According to DFT-PBEsol, Pd substituting for Co in Fe5CoPt4 in Pmmm (1 in 4) has a substitution energy E_sub of -0.26 eV.